Task: estimate the transition-state theory on r²SCAN+rVV10 result for bis(tert-butylimido)bis(dimethylamido)molybdenum adsorbed on a full inhibitor layer of ethanol (bound by EtOH → C2H5O* + ½ H2; 6.7 per nm²) on pristine W(110) (slab cell with a surface area of 1.48 nm²) (remark: not checked against measurements; with estimated vibrations).
Answer: Arrhenius E_des for intact molecular desorption at 250 °C 0.70 eV, log10 of the prefactor of molecular desorption in s⁻¹ at 250 °C 19.7, base-10 logarithm of the rate constant for desorption of the intact molecule in s⁻¹ at 150 °C 11.4 and base-10 logarithm of the rate constant for desorption of the intact molecule in s⁻¹ at 250 °C 13.0

Task: estimate the binary-encounter-Bethe (BEB) theory on Hartree-Fock orbitals with an ωB97M-V threshold result for gaseous TeMe(NHMe) (name: methyl(methylamido)tellurium) (remark: not checked against measurements).
Answer: Maxwellian-averaged ionization rate coefficient at an electron temperature of 2 eV 8.9e-16 m³/s, Maxwellian-averaged ionization rate coefficient at an electron temperature of 3 eV 5.1e-15 m³/s, Maxwellian-averaged ionization rate coefficient at an electron temperature of 5 eV 2.5e-14 m³/s and Maxwellian-averaged ionization rate coefficient at an electron temperature of 10 eV 1.1e-13 m³/s

Task: estimate the B2GP-PLYP-D3(BJ)//ωB97X-D3(BJ) result for the gas-phase dissociative ionization e⁻ + Ti(C5Me5)(OMe)2 → Ti(C5Me5)(OMe) + OCH3⁺ (rearranged) + 2 e⁻ (remark: not checked against measurements).
Answer: thermodynamic threshold energy at 0 K 11.76 eV

Q: What does rev-vdW-DF2//PBE0-D3(BJ) give for the gas-phase reaction CH2ICHO → CH2CO + HI (remark: not checked against measurements)?
A: The ΔH_rxn at 298 K is 48.8 kJ mol⁻¹.

Q: What does optB88-vdW//rev-vdW-DF2 give for SiFI3 adsorbed on Si-terminated C49-TiSi2(021) (axes a < c < b) (remark: the same calculation in rev-vdW-DF2 missed its lab check; some starts fell apart, so it may be short-lived)?
A: The adsorption energy, with more negative values meaning stronger binding is -0.70 eV and the formation energy ΔEf with respect to gaseous HF, SiH4, HI and H2 is -3.98 eV.

Task: estimate the PBEsol ΔSCF on r²SCAN+rVV10 geometries result for an O atom (bonded to C, and to Hf of the surface; one of 2 alike) of intact adsorbed CO2 on bare monoclinic HfO2(-111) (coverage 0.76 per nm²) (remark: its lab check passed, but had no case like this).
Answer: O 1s core-level binding energy (CLBE, from the surface's pre-adsorption vacuum level, aligned to one measured peak) 536.78 eV and O 1s chemical shift referenced to the substrate's own O 1s line 1.13 eV

Q: What does r²SCAN-D4//ωB97X-D3(BJ) give for the gas-phase dissociative ionization e⁻ + AlMe2Ph → AlMePh⁺ + CH3 + 2 e⁻ (remark: not checked against measurements)?
A: The thermodynamic threshold energy at 0 K is 9.46 eV.

Q: What does HSE06-D3(BJ)//r²SCAN+rVV10 give for the reaction O-H* + Ru(tmm)(CO)3 → O-Ru(CO)3(tmm·H)* (Ru(tmm)(CO)3 = tricarbonyl(trimethylenemethane)ruthenium) at a full inhibitor layer of bis(dimethylamino)dimethylsilane (bound by SiMe2(NMe2)2 + H* → SiC4H12N* + C2H7N; 2.3 per nm²), less one molecule per cell, on hydroxylated monoclinic ZrO2(-111), with 4.5 bridging OH per nm² (1.33 nm² cell) (remark: not checked against measurements)?
A: The ΔETS (vs. separated reactants) is 0.37 eV, the activation energy from the adsorbed state is 1.42 eV, the ETS(inhibited) − ETS(uninhibited), each at its best site is 0.19 eV and the adsorbed-product state energy with respect to the isolated reactants is -0.26 eV.

Task: estimate the ωB97M-V//r²SCAN+rVV10 result for the reaction O-H* + HfCp2Me2 → O-Hf(C5H5)2Me* + CH4 (HfCp2Me2 = bis(cyclopentadienyl)dimethylhafnium) on amorphous TiO2 surface bearing 4.1 OH groups per nm² (slab cell with a surface area of 1.46 nm²) (remark: not checked against measurements; one patch of a glass that a learned potential made).
Answer: adsorbed-product state energy with respect to the isolated reactants -3.15 eV, net reaction energy with reactants and products at infinite separation -2.85 eV and product desorption energy 0.29 eV

Q: What does LAK with a full core hole on r²SCAN geometries give for the mean spectrum of 32 random O atoms in amorphous InGaZnO4 (cooled at 3 K/ps) (defect-free, 1 eV broadening, energy scale calibrated to ZnO's measured peak) (remark: not checked against measurements; a learned potential made the glass)?
A: The O K-edge peak absorption cross section (single peak) is 0.96 Mb.

Q: What does PBE0-D3(BJ)//ωB97X-D3(BJ) give for the gas-phase dissociation Mo(NtBu)2H → Mo(NtBu)H + NtBu (remark: not checked against measurements; the double hybrid and the other functionals disagree)?
A: The BDE at 0 K is 4.63 eV.

Q: What does r²SCAN with HSE06 band edges give for Re on Sc's site in ScAl7N8 (space group Cm) (an ordered alloy) (remark: the carriers may be the host's own; a charge may not be stable)?
A: The highest stable charge state is 4 e.

Q: What does HSE06 + Boltzmann transport with a constant mean free path give for SrCd (space group Pm-3m) (r2SCAN structure) (remark: the same calculation in r2SCAN missed its lab check)?
A: The apparent carrier concentration from the magnitude of the mean Hall coefficient at 295 K is 7.96 ×10²² cm⁻³ and the Hall mobility at 295 K divided by the mean free path in nm is 0.572 cm²/Vs.

Task: estimate the PBEsol ΔSCF on r²SCAN+rVV10 geometries result for a Cl atom (bonded to Mo) of intact adsorbed MoO2Cl2 on bare Rh(111) surface (surface coverage 1.01 nm⁻²) (remark: not checked against measurements; at best metastable, as a reacted form is lower; a charge-transfer final state, so the main line may lie higher).
Answer: ΔBE(Cl 2p3/2) vs. Cl bonded to Mo in MoO2Cl2(g) (adsorbate-free surface work function Φ added) -3.58 eV

Q: What does transition-state theory on optB88-vdW//r²SCAN+rVV10 give for tricarbonyl(cycloheptatriene)molybdenum adsorbed on a full inhibitor layer of acetylacetone (enol) (bound by Hacac + OH* → C5H7O2* + H2O; 3.6 per nm²), less one molecule per cell, on amorphous Al2O3 with 7.2 OH per nm² (1.11 nm² cell) (remark: not checked against measurements; one patch of a glass that a learned potential made; the slab has a lower form; with estimated vibrations)?
A: The Arrhenius E_des for intact molecular desorption at 250 °C is 0.78 eV, the base-10 logarithm of the rate constant for desorption of the intact molecule in s⁻¹ at 150 °C is 8.6, the base-10 logarithm of the rate constant for desorption of the intact molecule in s⁻¹ at 250 °C is 10.4 and the base-10 logarithm of the rate constant for desorption of the intact molecule in s⁻¹ at 350 °C is 11.6.

Q: What does HISS give for the B_Si defect in low quartz (SiO2) (μ_tot(q = +1) = 2 μB, μ_tot(q = 0) = 1 μB, q = +1 in a metastable atomic configuration) (remark: the same atoms are lower as another defect; such values missed their lab check)?
A: The Eem^vert (e⁻ capture, initial q = +1) is 6.59 eV and the vertical excitation energy from the VBM to the defect level, initial charge state +1 is 2.39 eV.

Task: estimate the LAK + Boltzmann transport result for body-centred cubic tungsten (100) substrate with a thin melt-quenched TaN coating (film areal density 44×10¹⁴ cm⁻², averaged over 2 structural models, A = 161 Å²) (remark: the same calculation in r2SCAN missed its lab check; a learned potential made the layer; the bare face reconstructs in this cell).
Answer: surface diffuseness 1 − p (0 = fully specular) 0.730 and dρ/d(1/t) per surface in the thick-film limit 16.75 μΩ cm nm

Q: What does DFT (PBEsol) give for monoclinic (P21/c) HfO2 with Y on 12.5% of the cation sites and compensating vacancies on 3.12% of the O sites, with the dopants filling adjacent cation planes in turn, normal to the polar phase's c axis (stress-free, Hf28Y4O62 cell) (remark: not checked against measurements)?
A: The average ion-clamped dielectric constant ε∞ is 4.84.

Q: What does r²SCAN+rVV10//rev-vdW-DF2 give for dissociation of adsorbed cyclo[CCH(O)CH2CH2CHCHCH2CH2] into cyclo[CCH(O)CH2CH2CCHCH2CH2]* and H* on Ir(111) (remark: the same calculation in rev-vdW-DF2 missed its lab check)?
A: The activation energy from the adsorbed reactant is 0.03 eV.

Task: estimate the DFT (PBEsol) result for off-center N on Ni's site in NiSi2 (space group Fm-3m) (remark: not checked against measurements; the real crystal may never be dilute in its defects).
Answer: ΔEf relative to the most stable N site (Ni-rich limit set by E_f = 0 for a native defect) 0.27 eV, ΔEf relative to the most stable N site (Si-rich limit set by E_f = 0 for a native defect) 0.00 eV and formation energy relative to the most stable N site, at the midpoint of the chemical potential range 0.00 eV

Task: estimate the r²SCAN+rVV10 result for the reaction H(g) → H(surface) on initially bare Ni(110), after adsorbing 11.8 H per nm² (0.68 nm² cell) (remark: this method missed its lab check; its electronic state is in doubt).
Answer: coverage-averaged reaction energy, 0 → this coverage -2.85 eV

Task: estimate the ωB97M-V//ωB97X-D3(BJ) result for gaseous C2F5CN (name: pentafluoropropionitrile) (remark: DFT may falsely share the charge between the ion's pieces).
Answer: change in the cation's energy on relaxing from the neutral's geometry (the cation is much stretched) -1.38 eV

Q: What does HSE06 (partly with r²SCAN force constants) + T-matrix and Boltzmann transport give for the P_Si defect in 4H-SiC (4H, Si(k) site, q = +1, defect concentration 1×10²⁰ cm⁻³, free-carrier scattering neglected, directionally averaged) (remark: the same calculation in r2SCAN missed its lab check on dopants that give free carriers; the defect's scattering is probably a little low)?
A: The lattice thermal conductivity suppression (1 − κL/κL,0) at 300 K is 4.1 % and the thermal resistivity increment ΔW (300 K) is 0.091 m K/kW.

Q: What does rev-vdW-DF2 give for an ordered monolayer of the phosphonic acid C10H6F17O3P (R-PO(OH)2 → RPO3* + H2, R = 1H,1H,2H,2H-perfluorodecyl) on clean ruthenium (0001) surface (molecular coverage 3.17 nm⁻², 2 per periodic cell) (remark: this kind of calculation missed its lab check; such changes were mostly too negative)?
A: The work function shift ΔΦ on coating is 0.79 eV.

Task: estimate the HSE06 hybrid DFT result for a vacancy of S beside a vacancy of S in the same plane in free-standing monolayer GaS (remark: not checked against measurements).
Answer: binding energy (energy released on pairing) for neutral pair from neutral constituents 0.09 eV

Q: What does r²SCAN with a full core hole give for an O atom (neighbours Ga at 1.83 Å (which has 4 O), Zn at 1.92 Å (4 O), In at 2.17 Å (5 O), In at 2.63 Å (6 O); 2.9 Å from the defect) at an O vacancy (charge +2; the missing O was bonded to 2 In and 1 Ga; nearest metals In at 2.3 Å, Ga at 2.4 Å, In at 2.4 Å, In at 2.7 Å and Ga at 3.5 Å) in amorphous In-Ga-Zn oxide (In:Ga:Zn = 2:1:1) (remark: such values missed their lab check; a learned potential made the glass; includes a lasting rearrangement of the glass)?
A: The defect-induced shift of the same atom's O K-edge onset is 0.15 eV and the O K-edge XAS spectral centroid relative to that of the same atom in the absence of the defect is -0.29 eV.

Q: What does ωB97M-V//ωB97X-D3(BJ) give for the gas-phase dissociative electron attachment e⁻ + Mg(NEtMe)(OH) → Mg(OH) + NEtMe⁻ (remark: not checked against measurements)?
A: The thermodynamic threshold energy at 0 K is 2.39 eV.

Task: estimate the HSE06 hybrid DFT result for interstitial O2 in a-Ga2O3 (EF = E_CBM, with respect to O2(g), site bordering a void, geometry at charge 0: spin-triplet O2, both O atoms without metal bonds) (remark: a learned potential made the glass; not checked against measurements, and a related check on crystals missed; without dispersion; one site in one model).
Answer: E_f (q = 0) 0.61 eV, E_f (q = -1) -0.47 eV and E_f (q = -2) -1.22 eV

Task: estimate the LDA on r²SCAN+rVV10 geometries result for a polar Pca2_1 Hf0.5Zr0.5O2(001) slab between the (110) faces of two molybdenum electrodes shorted together (8 cation monolayers, ordered alloy, bcc Mo epitaxially strained to the film, abrupt interfaces, single domain, cubic fluorite reference for P, modified top interface (outermost cations all Y, 1/2 O vacancies per outermost cation), P directed from the film into the top electrode) (remark: not checked against measurements).
Answer: top-interface n-type SBH change from its stoichiometric value -0.48 eV

Q: What does DD-PBE0 on HSE06 geometries give for the N_i defect in AlN (charge +1, spin 1, about Cs symmetry, nucleus: Al with 4 N at 1.86 to 1.90 Å, 4.43 Å from the atom with the most spin, mean of 2 alike) (remark: the isotropic part lacks core polarization)?
A: The ²⁷Al Fermi contact coupling A_iso is 2.79 MHz and the axial part b of the aluminum-27 hyperfine interaction (A∥ = A_iso + 2b) is 0.49 MHz.

Q: What does r²SCAN molecular dynamics give for a lattice Ge atom given an initial recoil energy in Ge (space group Fd-3m, No. 227) (PKA bonded to 4 Ge, 144-atom supercell, T = 0 K, recoil about 3° off [100] and 52° from the direction to a bonded neighbor, impact parameter 1.9 Å with the Ge atom 1.5 Å ahead)?
A: The highest kinetic energy reached by any atom except the primary knock-on atom after a recoil of 17.2 eV is 2.8 eV.

Task: estimate the ωB97M-V/SMD//B3LYP-D4 with no outer waters result for the aqueous [Ru(C6H6NO6)(H2O)2] complex (octahedral, doublet, ligand bound by 1 amine N and 3 carboxyl O; ligand, in any protonation state: nitrilotriacetate).
Answer: min. WBI, Ru–O(ligand carboxyl) 0.43, maximum bond order (Wiberg) between Ru and a coordinated carboxyl O 0.52, Wiberg bond index between Ru and the amine N of the ligand 0.47, minimum Ru–water Wiberg bond order 0.25 and maximum ruthenium–water bond order (Wiberg) 0.29